Computed values

aqueous Si-O scission with F⁻ as the etching species (SiF3-OSi(OH)F2 cluster for SiO2) (associative attack at 1 molar etchant, with 3 more water molecules included explicitly) was studied in ωB97M-V/SMD//B3LYP-D4 (remark: this method missed its lab check; the change with temperature is unreliable), where its Gibbs energy barrier at 80 °C (largest rise from the reactants or any minimum reached first) equals 40.4 kJ/mol and its log10 of the Eyring rate per bond in s⁻¹ (80 °C, 1 mol/L of etchant) equals 6.9.

the reaction Mo(Cp)* + O* → Mo* + cyclo[CH(O)CHCHCHCH]* on Mo(321) was studied in rev-vdW-DF2 (remark: this method puts whole depositions too far uphill), where its reaction energy (each species adsorbed separately) equals 1.71 eV.

Within ωB97X-D3(BJ), the transition state of the gas-phase protolysis WF6 + HI → WF5I + HF (singlet path) is found to have a W-F distance (breaking bond) of 2.05 Å, a W-F Mayer bond order (breaking bond) of 0.63, a H-I distance (breaking bond) of 1.75 Å, a H-I Mayer bond order (breaking bond) of 0.68, a W-I distance (forming bond) of 2.99 Å and a W-I Mayer bond order (forming bond) of 0.56.

Within ωB97X-D3(BJ), gaseous BaS⁻ (doublet, anion of: barium monosulfide) is found to have a zero-point energy of 0.023 eV and a harmonic wavenumber of 378 cm-1.

Pt on Si's site in 3C-SiC (F-43m) was studied in DD-RSH-CAM (remark: spin-orbit coupling matters here, and is left out; less sure for a partly filled d or f shell), where its transition level above valence band (+2/+1) equals 0.87 eV, its transition level below conduction band (+2/+1) equals 1.58 eV, its transition level above valence band (+1/0) equals 1.36 eV, its transition level below conduction band (+1/0) equals 1.08 eV, its transition level above valence band (0/-1) equals 1.85 eV and its transition level below conduction band (0/-1) equals 0.59 eV.

Within r2SCAN, Cu self-diffusion along the Σ9 (221)[1-10] symmetric tilt grain boundary in fcc Cu (remark: this method missed its lab check) is found to have a formation energy of the Cu vacancy of 0.68 eV and a formation energy of the Cu self-interstitial of 0.96 eV.

Within r2SCAN+rVV10 on rescaled rev-vdW-DF2 geometries, Al in place of one Ni atom 0.2 Å below the Al/Ni-terminated NiAl(110) surface (remark: the same calculation in rev-vdW-DF2 missed its lab check on pure metals) is found to have a substitution energy (Al taken from solid Al, Ni returned to ferromagnetic solid Ni) of 0.39 eV and a segregation energy (from the like site 4.2 Å deep, negative if this site is favored) of -1.30 eV.

gaseous Hf(NMe2)2(OH)⁻ (anion of: bis(dimethylamido)(hydroxo)hafnium) was studied in ωB97M-V//ωB97X-D3(BJ), where its ground-state spin multiplicity equals 1.

Within ωB97M-V//ωB97X-D3(BJ), the reaction C2F5(g) + e⁻ → C2F4⁺(g) + F⁻(g) + e⁻ (parent molecule: pentafluoroethyl radical) (remark: not checked against measurements) is found to have a thermochemical threshold energy at 0 K of 9.55 eV.

Within r2SCAN, Mn in an interstitial position in Ge (germanium) (charge-state-specific ground-state geometry) is found to have a relaxation volume (charge +1, Fermi level at the valence band top) of 12.8 Å³, a relaxation volume (charge +1, Fermi level at the conduction band bottom) of 20.3 Å³, a slope of the formation energy with tensile biaxial strain in the (001) plane (charge +1, Fermi level at the valence band top) of -75 meV/%, a slope of the formation energy with tensile strain under uniaxial stress along [110] (charge +1, Fermi level at the valence band top, minimum over orientations) of -46 meV/% and a slope of the formation energy with tensile strain under uniaxial stress along [110] (charge +1, Fermi level at the valence band top, maximum over orientations) of -27 meV/%.

W3CoB3 (Cmcm) (relaxed using the r2SCAN functional, a the shortest axis and c the longest) was studied in r2SCAN + spin-orbit coupling + Boltzmann transport with a constant mean free path (remark: not checked against measurements), where its transverse orbital magnetoresistance Δρ/ρ (averaged over three axes, with field times mean free path at 100 T nm) equals 3.2 %, its transverse orbital magnetoresistance Δρ/ρ (averaged over three axes, with field times mean free path at 1000 T nm) equals 76 %, its longitudinal orbital magnetoresistance Δρ/ρ (averaged over three axes, with field times mean free path at 100 T nm) equals 1.2 % and its longitudinal orbital magnetoresistance Δρ/ρ (averaged over three axes, with field times mean free path at 1000 T nm) equals 21 %.

Within r2SCAN, V_O near the SiO2/4H-SiC(11-20) interface (2.2 Å into the amorphous SiO2 from interface 2, at a site bonded to 2 Si, Fermi level at the VBM of 4H-SiC, against O2 molecules) (remark: one site in one model; not checked against measurements) is found to have a formation energy (charge 0) of 5.84 eV.

B on Si's site next to interstitial H in β-Si3N4 (P63/m) (charge -1, spin 1/2, about C1 symmetry) was studied in PBEsol on HSE06 geometries (remark: this charge is never the stable one), where its net spin on all the B atoms equals 0.00 electrons, its net spin on all the H atoms equals 0.75 electrons, its net spin on all the N atoms equals 0.24 electrons and its net spin on all the Si atoms equals 0.01 electrons.

Mg on In's site in zinc-blende InP (F-43m) (in the growth that favours it most, with chemical potentials relative to the elements of -1.23 eV for Mg and -0.52 eV for In) was studied in r2SCAN+rVV10 with HSE06 band edges + a hydrogenic model with r2SCAN's band mass (remark: not checked against measurements), where its formation energy with Fermi level at valence band top (charge 0) equals 1.20 eV.

Within LAK on r2SCAN geometries, an O atom (bonded to 2 In and 1 Zn at 1.86 to 2.10 Å) in amorphous InGaZnO4 (cooled at 270 K/ps) (defect-free, quenched sample 8) (remark: such values missed their lab check; a learned potential made the glass) is found to have a quadrupole coupling C_Q of ¹⁷O of 3.54 MHz.

Within harmonic transition-state theory on r2SCAN+rVV10//rev-vdW-DF2, the reaction CH3CHCH* → CH3CCH* + H* on Si-terminated PtSi(011) (axes b < a < c) (remark: the same calculation in rev-vdW-DF2 missed its lab check on barriers) is found to have a log10 of the forward rate constant in s⁻¹ (200 °C) of -2.2, a log10 of the forward rate constant in s⁻¹ (300 °C) of 0.3, a log10 of the forward rate constant in s⁻¹ (400 °C) of 2.0 and a log10 of the backward rate constant in s⁻¹ (300 °C, per site at unit coverages) of -1.5.